DFT results

orthorhombic palladium disulfide, (010)-oriented surface, 5.6 Å film
functional: DFT (PBEsol)
average nearest-neighbor distance: 2.154 angstrom
film thickness t from the outermost nuclear positions: 4.215 angstrom
smallest interatomic separation: 2.097 angstrom

TaNb3Ru4 [Cmmm], (010) surface, 18.0 Å film
functional: DFT (PBE)
average nearest-neighbor distance: 2.659 angstrom
film thickness t from the outermost nuclear positions: 17.15 angstrom
smallest interatomic separation: 2.580 angstrom

tin antimonide [I4̄m2], (100)-oriented surface, 5.9 Å film
functional: DFT (PBEsol)
average nearest-neighbor distance: 3.057 angstrom
film thickness t from the outermost nuclear positions: 3.358 angstrom
smallest interatomic separation: 3.057 angstrom

InGaSe2 [P-3m1], sheet, 3 layers
functional: PBE+D3(BJ)
average nearest-neighbor distance: 2.573 angstrom
thickness d from the bottommost to the topmost atom: 21.54 angstrom
average interlayer spacing: 8.207 angstrom

LaAsO₃ [P2₁/m], (001)-oriented surface, 18.2 Å film
functional: DFT (PBE)
average nearest-neighbor distance: 1.951 angstrom
film thickness t from the outermost nuclear positions: 16.56 angstrom
smallest interatomic separation: 1.780 angstrom

Ti2Sb [I4/mmm], (001) surface, 14.8 Å film
functional: DFT (PBE)
average nearest-neighbor distance: 2.781 angstrom
film thickness t from the outermost nuclear positions: 11.82 angstrom
smallest interatomic separation: 2.773 angstrom

orthorhombic platinum monosilicide [Pnma], (100)-oriented surface, 11.2 Å film
functional: DFT (PBEsol)
average nearest-neighbor distance: 2.390 angstrom
film thickness t from the outermost nuclear positions: 10.14 angstrom
smallest interatomic separation: 2.343 angstrom

gallium mononitride, (110)-oriented film, about 8 Å thick, with B for the outermost Ga
functional: DFT-LDA
average nearest-neighbor distance: 1.699 angstrom
thickness d from the bottommost to the topmost atom: 5.583 angstrom
shortest interatomic distance between a substituted site and the remainder of the film: 1.473 angstrom

CdHgSSe [R3m], (112̄0)-oriented surface, 6.5 Å film
functional: r2SCAN meta-GGA
average nearest-neighbor distance: 2.534 angstrom
film thickness t from the outermost nuclear positions: 4.775 angstrom
smallest interatomic separation: 2.466 angstrom

Cu [Fm-3m], (111) surface, 10.3 Å film
functional: DFT (PBEsol)
average nearest-neighbor distance: 2.513 angstrom
film thickness t from the outermost nuclear positions: 8.200 angstrom
smallest interatomic separation: 2.512 angstrom

CsCl-type HfRu, (110)-oriented surface, 11.3 Å film
functional: DFT (PBEsol)
average nearest-neighbor distance: 2.717 angstrom
film thickness t from the outermost nuclear positions: 9.086 angstrom
smallest interatomic separation: 2.630 angstrom

ScZnInO₄ [R3m], (112̄0)-oriented surface, 5.1 Å film
functional: DFT (PBEsol)
average nearest-neighbor distance: 1.963 angstrom
film thickness t from the outermost nuclear positions: 3.521 angstrom
smallest interatomic separation: 1.885 angstrom

platinum ditelluride [P3̄m1], (112̄0)-oriented surface, 8.1 Å film
functional: DFT (PBE)
average nearest-neighbor distance: 2.636 angstrom
film thickness t from the outermost nuclear positions: 6.228 angstrom
smallest interatomic separation: 2.608 angstrom

SrZn₂Sb₂ [P3̄m1], (112̄0)-oriented surface, 9.0 Å film
functional: DFT (PBEsol)
average nearest-neighbor distance: 2.769 angstrom
film thickness t from the outermost nuclear positions: 7.164 angstrom
smallest interatomic separation: 2.622 angstrom

ScInGaN₃ [P2₁/m], (100)-oriented surface, 5.6 Å film
functional: DFT (PBE)
average nearest-neighbor distance: 2.023 angstrom
film thickness t from the outermost nuclear positions: 4.568 angstrom
smallest interatomic separation: 1.863 angstrom

MnCrGe₂ [Fm3̄m], (110)-oriented surface, 8.2 Å film
functional: DFT-LDA
average nearest-neighbor distance: 2.489 angstrom
film thickness t from the outermost nuclear positions: 6.530 angstrom
smallest interatomic separation: 2.456 angstrom

lithium calcium aluminium fluoride [P312], (112̄0)-oriented surface, 7.5 Å film
functional: DFT (PBEsol)
average nearest-neighbor distance: 1.824 angstrom
film thickness t from the outermost nuclear positions: 6.991 angstrom
smallest interatomic separation: 1.721 angstrom

WMo₂N₃ [P6̄m2], (112̄0)-oriented surface, 5.7 Å film
functional: DFT (PBEsol)
average nearest-neighbor distance: 2.071 angstrom
film thickness t from the outermost nuclear positions: 4.114 angstrom
smallest interatomic separation: 2.038 angstrom

SnSiO4 [C2221], (110) surface, 10.2 Å film
functional: r2SCAN meta-GGA
average nearest-neighbor distance: 1.686 angstrom
film thickness t from the outermost nuclear positions: 7.828 angstrom
smallest interatomic separation: 1.592 angstrom

Sc₂InAlN₄ [P3m1], (112̄0)-oriented surface, 6.9 Å film
functional: DFT (PBE)
average nearest-neighbor distance: 1.981 angstrom
film thickness t from the outermost nuclear positions: 5.494 angstrom
smallest interatomic separation: 1.811 angstrom

ordered Zr₀.₅Ti₀.₅Si₂ [Pmmn], (010)-oriented surface, 5.4 Å film
functional: DFT-LDA
average nearest-neighbor distance: 2.481 angstrom
film thickness t from the outermost nuclear positions: 3.783 angstrom
smallest interatomic separation: 2.346 angstrom

Mg₅ZnO₆ [C2/m], (100)-oriented surface, 6.3 Å film
functional: r2SCAN meta-GGA
average nearest-neighbor distance: 2.090 angstrom
film thickness t from the outermost nuclear positions: 4.312 angstrom
smallest interatomic separation: 2.075 angstrom

anatase TiO2 [I41/amd], (110) surface, 4.0 Å film
functional: DFT (PBEsol)
average nearest-neighbor distance: 1.825 angstrom
film thickness t from the outermost nuclear positions: 2.802 angstrom
smallest interatomic separation: 1.786 angstrom

RhPtO₄ [Cmmm], (010)-oriented surface, 6.4 Å film
functional: DFT (PBEsol)
average nearest-neighbor distance: 1.957 angstrom
film thickness t from the outermost nuclear positions: 5.729 angstrom
smallest interatomic separation: 1.915 angstrom

Fe₂CoMn [P4/mmm], (110)-oriented surface, 7.8 Å film
functional: DFT (PBEsol)
average nearest-neighbor distance: 2.380 angstrom
film thickness t from the outermost nuclear positions: 5.956 angstrom
smallest interatomic separation: 2.336 angstrom

LaIn₃ [Pm3̄m], (111)-oriented surface, 10.9 Å film
functional: DFT (PBEsol)
average nearest-neighbor distance: 3.223 angstrom
film thickness t from the outermost nuclear positions: 8.164 angstrom
smallest interatomic separation: 3.131 angstrom

BeSnAs₂ [R3m], (112̄0)-oriented surface, 3.9 Å film
functional: DFT-LDA
average nearest-neighbor distance: 2.278 angstrom
film thickness t from the outermost nuclear positions: 2.461 angstrom
smallest interatomic separation: 2.169 angstrom

NaCl-type silver monoiodide, (110)-oriented surface, 10.6 Å film
functional: DFT (PBEsol)
average nearest-neighbor distance: 2.901 angstrom
film thickness t from the outermost nuclear positions: 8.552 angstrom
smallest interatomic separation: 2.826 angstrom

CuSnO₂ [P4mm], isolated sheet, 1 layer
functional: PBE+D3(BJ)
average nearest-neighbor distance: 2.024 angstrom
thickness d from the bottommost to the topmost atom: 1.559 angstrom
lattice parameter a: 3.825 angstrom

NaNbCl6 [P21/c], sheet, 2 layers
functional: PBE+D3(BJ)
average nearest-neighbor distance: 2.416 angstrom
thickness d from the bottommost to the topmost atom: 18.82 angstrom
average interlayer spacing: 9.461 angstrom

AuCu3-type YIn₃ [Pm3̄m], (111)-oriented surface, 7.9 Å film
functional: r2SCAN meta-GGA
average nearest-neighbor distance: 3.191 angstrom
film thickness t from the outermost nuclear positions: 5.606 angstrom
smallest interatomic separation: 3.179 angstrom

Y2Sc2InN5 [C2/m], (100) surface, 14.3 Å film
functional: DFT (PBEsol)
average nearest-neighbor distance: 2.162 angstrom
film thickness t from the outermost nuclear positions: 12.95 angstrom
smallest interatomic separation: 2.007 angstrom